Simulation summary

## YAgO [#64]
r2SCAN meta-GGA results
energy of formation: -2.2 eV/atom